Crystal & Case & Method & Remark & Franck–Condon (vertical) transition level from charge 0 to -1, above E_v of a-HfO2 [eV] & Franck-Condon shift in the final state of the 0 → -1 charge transition [eV] & Franck–Condon (vertical) transition level from charge -1 to 0, above E_v of a-HfO2 [eV] & Franck-Condon shift in the final state of the -1 → 0 charge transition [eV] & Mass-weighted atomic displacement on charge capture or emission, ΔQ (0/-1) [amu^½ Å] \\
\hline
near-interface Hf_Al in an a-HfO2/a-Al2O3 stack & interface 1, depth 0.4 Å into a-Al2O3, 5 oxygen neighbors & HSE06 & one site in one model; not converged with the cell's size; this method missed its lab check & 5.45 & 0.95 & 3.55 & 0.96 & 3.4 \\